First-principles data

1. Pm2Se6Tl3Y [#12]: r²SCAN+rVV10 (remark: 4f levels left out) energy above the hull (EAH) 2 meV per atom, theoretical density 6.88 g/cm3, heat of formation with spin-orbit effects included -1.564 eV/atom
2. BrIrSe [#156]: r²SCAN+rVV10 shifted to the HSE06 gap refractive index in the long-wavelength limit 3.00, high-frequency relative permittivity 9.02, real part of the complex refractive index at 589 nm 3.50, Δn(λ → ∞) 0.482, Δn at 589 nm 0.537, absorption threshold for vertical transitions at α = 1 μm⁻¹ 2.31 eV
3. barium ethanedioate [#2]: DFT (r2SCAN) incompressibility 37 GPa
4. Ce3MnNa4S8 [#166]: DFT (r2SCAN) charge-current spin polarization P_j 100 %
5. ScCmO4 [#123]: DFT (r2SCAN) reflectance at 450 nm 17 %, reflectance at 550 nm 23 %, reflectance at 633 nm 26 %, reflectance at 650 nm 27 %
6. Cr3O5Rb [#12]: r²SCAN+U shifted to the HSE06 gap refractive index in the long-wavelength limit 2.06, high-frequency relative permittivity 4.23, real part of the complex refractive index at 589 nm 2.11, Δn(λ → ∞) 0.087, Δn at 589 nm 0.096, Abbe coefficient 30
7. La3Ni2O8Sr [#38]: r²SCAN+U shifted to the HSE06 gap calculated blueshift of the absorption onset from the bandgap 0.19 eV, absorption threshold for vertical transitions at α = 10 μm⁻¹ 1.57 eV, direct optical absorption coefficient α at λ = 589 nm 19 per μm, ideal PCE at 0.5 μm absorber thickness (direct transitions only) 26.2 %
8. K3SrMg2Cl9 [P-3m1]: r²SCAN+rVV10 shifted to the HSE06 gap ordinary-ray index of refraction at a wavelength of 589 nm 1.64, refractive index for 589 nm light polarised parallel to the c-axis 1.65